Calculations on a 2D sheet of ZrHf2S3Se3 in P31m (1-layer-thick film) with HSEsol+SOC yield a theoretical energy band gap of 1.29 eV.
With MACE-MPA-0 (machine-learned potential), we obtain for In2B2As3Sb in P1 (remark: doubtful: it relaxed to a cell whose proportions differ from the given one's by over 8%) a cell volume per atom of 21.6 Å³ per atom.
With HSE06+D3, we obtain for a 2D sheet of GaSe2 in P-1 (1-layer-thick film) a theoretical energy band gap of 1.62 eV.
Calculations on a neutral Ba vacancy (V_Ba) (site 1 of 3) in Ca4Sr4Ba5 in P-1 (simulation box of 26 atoms) with PBEsol yield a density of states within about 0.4 eV of the Fermi energy of 1.504 states/eV per atom.
With r2SCAN, we obtain for a neutral Nb vacancy in NbZn2Al in P4/mmm (32-atom cell, from the pure elements) a formation energy of 1.84 eV.
Calculations on a W atom occupying a Mo lattice site (W_Mo) in Rh4Mo in C2/m (on 1 of 6 sublattice sites) with HSE06 yield an energy of substitution of -0.15 eV.
With HISS, we obtain for a neutral H interstitial in CoNiAs in P-62m (27-atom cell) a density of states within about 0.4 eV of the Fermi energy of 0.262 states/eV per atom.
Calculations on a K atom occupying a Sr lattice site (K_Sr) in SnGa4Pt3Sr2 in P-4m2 (on 1 of 8 sublattice sites) with HSE06 yield a density of states within about 0.4 eV of the Fermi energy of 0.389 states/eV per atom.
Calculations on Cu4Hf2Se5S in Pm with r2SCAN (remark: doubtful) yield an electron effective mass m* of 0.87 mₑ.
With PBEsol, we obtain for NbAlBaO5 in C2/c a theoretical energy band gap of 3.11 eV.
Calculations on a neutral Hf vacancy (V_Hf) (next to 2 C and 3 N) in Hf8C4N3 in C2/m (simulation box of 30 atoms) with r²SCAN+D3(BJ) yield a density of states within about 0.4 eV of the Fermi energy of 0.208 states/eV per atom.
Calculations on CoCu2SiO5 in C2/m with HSEsol (remark: doubtful) yield a theoretical largest eigenvalue gap in the neighborhood of the Fermi level of 3.082 eV, a theoretical energy separation between the highest filled and lowest empty states of 3.082 eV and a largest atomic spin magnetic moment of 2.723 μ_B.